## rhombohedral Nb3C2 (R-3c)
DFT (LDA) results
calculated bandgap: 0.00 eV

## Sc2Pt5Zn, (100) slab, ~8 Å thick, indexed on the ordered crystal's axes, outermost Pt replaced by Ir
optB86b-vdW results
calculated bandgap: 0.00 eV

## tetragonal Hf2Nb2Zn(110) (I4/mmm), thickness t = 4.7 Å
hybrid DFT (HSE06) results
calculated bandgap: 0.00 eV

## tetragonal Nb2MoNi(110) (P4/mmm), thickness t = 9.1 Å
r²SCAN+rVV10 results
calculated bandgap: 0.00 eV

## SrPt3Ga2 (P6/mmm)
MS-PBEl results
calculated bandgap: 0.00 eV

## monoclinic PdSnSe4 (C2/m), isolated sheet, thickness of 2 layers
HSE06+D3 results
calculated bandgap: 1.09 eV

## tetragonal Mn3Fe3Ni4 (P4/mmm)
hybrid DFT (HSE06) results
calculated bandgap: 0.00 eV

## Nb8Pd, (001) slab, parent-cubic {110} orientation, with a thickness of about 14 Å
DFT (LDA) results
calculated bandgap: 0.00 eV